DFT results

According to PBEsol on HSE06 geometries, an oxygen vacancy (V<sub>O</sub>) in ZnGaInO<sub>4</sub> [#10] (Ga and Zn ordered in rows, charge +1, spin 1/2, on the O site with 3 In and 1 Zn at a mean 2.12 Å, about Cs symmetry, nucleus: Ga with 5 O at 1.86 to 2.13 Å, 3.59 Å from the atom with the most spin, mean of 2 alike) (remark: this charge is never the stable one; the isotropic part lacks core polarization) has an isotropic ⁶⁹Ga hyperfine coupling a of 72.7 MHz and an axial ⁶⁹Ga hyperfine coupling b (A∥ = a + 2b) of 1.18 MHz.

At the r²SCAN on HSE06 geometries level, the silicon–vacancy complex (Si<sub>Ga</sub>–V<sub>P</sub>) in zinc-blende GaP [#216] (charge +1, spin 1/2, about Cs symmetry, nucleus: Ga with 4 P at 2.36 to 2.37 Å, 7.66 Å from the atom with the most spin, mean of 2 alike) (remark: this charge is never the stable one; the isotropic part lacks core polarization; in a test radical the isotropic part was over 25% off the all-electron value) shows an isotropic ⁶⁹Ga hyperfine coupling a of 35.9 MHz and an axial ⁶⁹Ga hyperfine coupling b (A∥ = a + 2b) of 2.82 MHz.

According to DD-PBE0 on HSE06 geometries, interstitial Mo in wurtzite GaN [P63mc] (charge +1, spin 1/2, about C3v symmetry, nucleus: Ga with 4 N at 1.82 to 2.20 Å and 1 Mo at 2.30 Å, 2.3 Å from the atom with the most spin, mean of 3 alike) (remark: the isotropic part lacks core polarization) has an isotropic ⁶⁹Ga hyperfine coupling a of -64.3 MHz and an axial ⁶⁹Ga hyperfine coupling b (A∥ = a + 2b) of 2.00 MHz.

According to HSE06, B on Ga's site next to Ga on As's site in zinc-blende GaAs [F-43m] (charge +1, spin 1/2, about Cs symmetry, nucleus: Ga with 4 As at 2.45 to 2.48 Å, 6.08 Å from the atom with the most spin, mean of 2 alike) (remark: probably depends on the cell's size; the isotropic part lacks core polarization) has an isotropic ⁶⁹Ga hyperfine coupling a of 18.1 MHz and an axial ⁶⁹Ga hyperfine coupling b (A∥ = a + 2b) of 4.84 MHz.

At the DD-PBE0 on HSE06 geometries level, Ca on Ga's site in beta-Ga2O3 [C2/m] (charge 0, spin 1/2, on the Ga site with 6 O at a mean 2.00 Å, about C1 symmetry, nucleus: Ga with 6 O at 1.94 to 2.08 Å, 4.41 Å from the atom with the most spin) (remark: the isotropic part lacks core polarization) shows an isotropic ⁶⁹Ga hyperfine coupling a of -7.68 MHz and an axial ⁶⁹Ga hyperfine coupling b (A∥ = a + 2b) of 0.68 MHz.

At the r²SCAN on HSE06 geometries level, the gallium–hydrogen complex (Ga<sub>Si</sub>–H<sub>i</sub>) in 4H-SiC (4H polytype, charge -1, spin 1/2, on the quasi-cubic site of Si, about Cs symmetry, nucleus: Ga with 4 C at 1.99 to 2.01 Å, part of the defect, 2.42 Å from the atom with the most spin) (remark: this charge is never the stable one; the isotropic part lacks core polarization; in a test radical the isotropic part was over 25% off the all-electron value) shows an isotropic ⁶⁹Ga hyperfine coupling a of 76.7 MHz and an axial ⁶⁹Ga hyperfine coupling b (A∥ = a + 2b) of 3.87 MHz.

According to r²SCAN on HSE06 geometries, the gallium–sodium complex (Ga<sub>Si</sub>–Na<sub>i</sub>) in alpha-quartz SiO<sub>2</sub> [#154] (charge +1, spin 1/2, about C1 symmetry, nucleus: Ga with 4 O at 1.75 to 1.97 Å, part of the defect, 1.97 Å from the atom with the most spin) (remark: HSE06, which gave the structure, may spread the hole too far; the isotropic part lacks core polarization; in a test radical the isotropic part was over 25% off the all-electron value) has an isotropic ⁶⁹Ga hyperfine coupling a of -63.9 MHz and an axial ⁶⁹Ga hyperfine coupling b (A∥ = a + 2b) of -1.58 MHz.

According to DD-PBE0 on HSE06 geometries, Ga on Al's site next to Zr on Al's site in α-Al2O3 [R-3c] (charge 0, spin 1/2, about C1 symmetry, nucleus: Ga with 6 O at 1.89 to 2.08 Å, part of the defect, 2.85 Å from the atom with the most spin) (remark: this charge is never the stable one; the isotropic part lacks core polarization) has an isotropic ⁶⁹Ga hyperfine coupling a of -8.66 MHz and an axial ⁶⁹Ga hyperfine coupling b (A∥ = a + 2b) of 0.84 MHz.